Computed values

formula	symmetry	theory	remark	energy of mixing from PtCuTe2 and PtCuS2 in the P4/mmm structure [meV/atom]
Pt$_2$Cu$_2$TeS$_3$	No. 139	r2SCAN meta-GGA	doubtful: the cell and its end members may not have kept one structure	71.57